Simulation summary

[LAK on r2SCAN geometries] non-crystalline Ga-Zn oxide of metal composition Ga:Zn = 2:1, Ga atom (bonded to 4 O at 1.84 to 1.86 Å), quenched, defect-free, sample ID 5 (remark: such values missed their lab check; a learned potential made the glass; the sign means little, as η is near 1): ⁷¹Ga C_Q = 13.0 MHz
[DFT (r2SCAN)] non-crystalline In-Ga oxide of metal composition In:Ga = 1:5, Ga atom (bonded to 5 O; 3.82 Å from the defect) at an O vacancy holding one H (charge +1; as H on metal; the missing O was bonded to 3 Ga; nearest metals Ga at 1.9 Å, Ga at 2.1 Å, Ga at 2.4 Å, Ga at 3.4 Å and Ga at 3.6 Å) (remark: such values missed their lab check; a learned potential made the glass; includes a lasting rearrangement of the glass): ⁷¹Ga C_Q = 11.6 MHz, asymmetry parameter of the nuclear quadrupole interaction = 0.45
[LAK on r2SCAN geometries] non-crystalline Ga-Zn oxide of metal composition Ga:Zn = 5:1, Ga atom (bonded to 4 O at 1.83 to 1.86 Å), quenched, defect-free, sample ID 8 (remark: such values missed their lab check; a learned potential made the glass): ⁷¹Ga C_Q = 10.0 MHz
[HSE06 on r2SCAN geometries] non-crystalline In-Ga oxide of metal composition In:Ga = 1:2, Ga atom (bonded to 4 O; 2.50 Å from the defect) at interstitial H (charge -1; as a hydroxyl; nearest metals Ga at 2.5 Å, Ga at 2.6 Å, In at 2.7 Å, In at 3.2 Å and Ga at 3.2 Å) (remark: such values missed their lab check; a learned potential made the glass; metals trap two of the electrons, and in HSE06 such forms are almost never as stable as charge +1): ⁷¹Ga C_Q = -19.1 MHz
[LAK on r2SCAN geometries] non-crystalline In–Ga–Zn oxide with [In]:[Ga]:[Zn] = 1:4:1, Ga atom (bonded to 5 O; 2.45 Å from the defect) at interstitial H (charge -1; as a hydroxyl; nearest metals Ga at 2.4 Å, Ga at 2.5 Å, In at 2.5 Å, Ga at 3.3 Å and Ga at 3.5 Å) (remark: such values missed their lab check; a learned potential made the glass; the structure isn't a minimum in HSE06; metals trap two of the electrons, and in HSE06 such forms are almost never as stable as charge +1; includes a lasting rearrangement of the glass): ⁷¹Ga C_Q = 16.7 MHz